Calculated properties

Calculations on Zr3Ti2Al3 (C2) with MACE-MPA-0 (machine-learned potential) yield a bulk elastic modulus of 111 GPa.
With PET-OMat-S (machine-learned potential), we obtain for HfRhSi (Pnma) a bulk elastic modulus of 183 GPa.
Calculations on Ga₈Al₂N₄As₅P (Pm, No. 6) with SevenNet-l3i5 (machine-learned potential) yield a bulk elastic modulus of 83 GPa.
Calculations on Ga₇AlTe₃Se₅ (P3m1, No. 156) with rVV10 yield a bulk elastic modulus of 29 GPa.
With PET-OMAD-S+D3(BJ) (machine-learned potential), we obtain for HfPtS₃Se (Pm, No. 6) (remark: doubtful: it relaxed to a cell whose proportions differ from the given one's by over 8%) a bulk elastic modulus of 54 GPa.
Calculations on YLu₃S₄Te₂ (C2, No. 5) with PBEsol (remark: doubtful: it relaxed to a cell whose proportions differ from the given one's by over 8%) yield a bulk elastic modulus of 50 GPa.
Calculations on V₃W₃N₄ (P4mm, No. 99) with PET-MAD-S 1.6 (machine-learned potential) yield a bulk elastic modulus of 289 GPa.
Calculations on AgCuAl₂Te₄ (I4̄2m, No. 121) with PBEsol yield a bulk elastic modulus of 54 GPa.